Simulation summary

We ran r²SCAN on Mg2La4TlGaN2 (I4/mmm) and found that its density is 6.432 g/cm³, its mean distance to the nearest neighbour is 2.590 Å, its lattice constant a is 7.285 Å, its lattice constant c is 8.818 Å, its mean distance from Tl to its 12 nearest neighbours is 3.474 Å and its mean distance from Ga to its 12 nearest neighbours is 3.474 Å.
When Mg2Au3Zn3 (Amm2) is calculated with r²SCAN, the density is 10.40 g/cm³, the mean distance to the nearest neighbour is 2.721 Å, the lattice constant a is 2.917 Å, the lattice constant b is 12.47 Å, the lattice constant c is 7.335 Å and the mean distance from the Au site to its 12 nearest neighbours is 2.842 Å.
When YLi4Ag (F-43m) is calculated with r²SCAN, the density is 3.311 g/cm³, the mean distance to the nearest neighbour is 2.827 Å, the lattice constant a is 7.666 Å and the mean distance from the Li site to its 6 nearest neighbours is 2.710 Å.
We ran r²SCAN on Nb$_4$TaMo$_3$ (P4/mmm) and found that its density is 10.26 g/cm³, its mean distance to the nearest neighbour is 2.786 Å, its lattice constant a is 3.232 Å, its lattice constant c is 13.02 Å and its mean distance from the Ta site to its 8 nearest neighbours is 2.864 Å.
When Rb$_2$SnH$_6$ (P$\bar{3}$m1) is calculated with r²SCAN, the density is 3.404 g/cm³, the mean distance to the nearest neighbour is 2.116 Å, the lattice constant a is 5.905 Å, the lattice constant c is 4.778 Å and the mean distance from the Rb site to its 12 nearest neighbours is 2.998 Å.
When Sc$_3$Br$_2$ClI$_6$ (Cm) is calculated with r2SCAN+D3(BJ), the density is 3.557 g/cm³, the mean distance to the nearest neighbour is 2.551 Å, the lattice constant a is 13.89 Å, the lattice constant b is 13.22 Å, the lattice constant c is 6.138 Å and the β of the conventional cell is 115.3 °.
We ran r²SCAN on HfTa$_3$Cr$_8$ (P$\bar{4}$m2) and found that its density is 11.34 g/cm³, its mean distance to the nearest neighbour is 2.579 Å, its lattice constant a is 4.901 Å, its lattice constant c is 6.930 Å and its mean distance from the Hf site to its 16 nearest neighbours is 2.913 Å.
We ran r²SCAN on ReCoB$_2$ (Amm2) and found that its density is 12.43 g/cm³, its mean distance to the nearest neighbour is 1.998 Å, its lattice constant a is 3.006 Å, its lattice constant b is 3.007 Å, its lattice constant c is 7.884 Å and its mean distance from the Co site to its 6 nearest neighbours is 2.152 Å.
Experiment gives RhAsSe (pyrite-type derivative) a density of 8.16 g/cm³ (298 K, X-ray density). When RhAsSe (Pca2$_1$) is calculated with r²SCAN, the density is 8.014 g/cm³, the mean distance to the nearest neighbour is 2.439 Å, the lattice constant a is 5.966 Å, the lattice constant b is 5.990 Å, the lattice constant c is 5.956 Å and the mean distance from the Se site to its 4 nearest neighbours is 2.506 Å.
We ran rVV10 on LiGaSSe (Cm) and found that its density is 3.752 g/cm³, its mean distance to the nearest neighbour is 2.410 Å, its lattice constant a is 14.40 Å, its lattice constant b is 3.703 Å, its lattice constant c is 7.014 Å and its β of the conventional cell is 117.3 °.
We ran r²SCAN on Ag$_2$GeSn (P4/mmm) and found that its density is 8.543 g/cm³, its mean distance to the nearest neighbour is 3.031 Å, its lattice constant a is 4.286 Å, its lattice constant c is 4.307 Å and its mean distance from the Ge site to its 12 nearest neighbours is 3.036 Å.
When HfTiB$_4$ (Pmmm) is calculated with r²SCAN, the density is 8.071 g/cm³, the mean distance to the nearest neighbour is 1.985 Å, the lattice constant a is 3.085 Å, the lattice constant b is 3.369 Å, the lattice constant c is 5.336 Å and the mean distance from the Ti site to its 12 nearest neighbours is 2.438 Å.
When CdZn$_3$Te$_3$S (Amm2) is calculated with r²SCAN, the density is 5.420 g/cm³, the mean distance to the nearest neighbour is 2.519 Å, the lattice constant a is 4.294 Å, the lattice constant b is 8.521 Å, the lattice constant c is 12.11 Å and the mean distance from S to its 4 nearest neighbours is 2.482 Å.
We ran r²SCAN on NiAuAl$_2$ (P3m1) and found that its density is 8.718 g/cm³, its mean distance to the nearest neighbour is 2.542 Å, its lattice constant a is 2.869 Å, its lattice constant c is 8.274 Å and its mean distance from the Au site to its 12 nearest neighbours is 2.791 Å.
We ran GGA-PBEsol on AgAlTe2 (R-3m) and found that its density is 6.816 g/cm³, its mean distance to the nearest neighbour is 2.848 Å, its lattice constant a is 4.040 Å, its lattice constant c is 20.16 Å and its mean distance from the Ag site to its 6 nearest neighbours is 2.931 Å.
When Mg$_3$HgS$_3$Se (Cm) is calculated with r²SCAN, the density is 3.825 g/cm³, the mean distance to the nearest neighbour is 2.479 Å, the lattice constant a is 15.09 Å, the lattice constant b is 4.120 Å, the lattice constant c is 7.085 Å and the β of the conventional cell is 117.8 °.